With r2SCAN, we obtain for bcc Mo(100) with one adsorbed Mo atom per cell (lateral cell area of 159 Å²) (remark: the bare face reconstructs in this cell) an avg. Mo-Mo bond length (added atom to substrate) of 2.61 Å.